First-principles data

Ta2VScO8 (space group P2) by WC => magnetic moment 0.17 μB/atom
Cu2UGe2 (space group P4/nmm) by hybrid DFT (HSE06) => theoretical band gap 0.00 eV; vs expt.: Cu2UGe2 (ThCr2Si2 type, I4/mmm): band gap = 0 eV (a metal, no gap)
CuRuW (space group I4mm) by MACE-MPA-0 (machine-learned potential) (remark: without LO-TO splitting) => maximum zone-center phonon frequency (no LO-TO splitting) 204 1/cm
RbPtO6I (space group P312), on the lattice of KPtO6I by hybrid DFT (HSE06) => theoretical band gap 3.58 eV
HgPtVLi (space group F-43m) by DFT-PBEsol (remark: without LO-TO splitting) => maximum zone-center phonon frequency (no LO-TO splitting) 388 1/cm
Pb3PdBa (space group I4mm) by hybrid DFT (HSE06) (remark: doubtful) => DOS within ~0.2 eV of E_F 0.316 states/eV per atom
AuHf4GeC2 (space group P-6m2), +3% (0001) biaxial strain, out-of-plane dimension fixed by r2SCAN+SOC => DOS within ~0.2 eV of E_F 0.438 states/eV per atom, strain energy 33.14 meV/atom, half-trace of the in-plane stress tensor (compression negative) 10.32 GPa
Cu2Cd3LiMg2 (space group C222) by MS-B86bl => DOS within ~0.2 eV of E_F 0.233 states/eV per atom
TaSc2C2 (space group C2/c), -3% equibiaxial strain in (001) by DFT-PBEsol => DOS within ~0.2 eV of E_F 0.392 states/eV per atom, strain energy 28.30 meV/atom, half-trace of the in-plane stress tensor (compression negative) -11.20 GPa
CoTaTi (space group Fmmm) by DFT (r2SCAN) => theoretical band gap 0.00 eV
GaAlLi2SSe3 (space group P1) by MS2 => theoretical band gap 3.35 eV
Sn5STe4 (space group R3m), +3% biaxial strain in the (11-20) plane, other dimensions held by DFT-PBEsol (remark: doubtful: the gap is so narrow that the bands may be crossed or inverted) => theoretical E_g (direct) 0.100 eV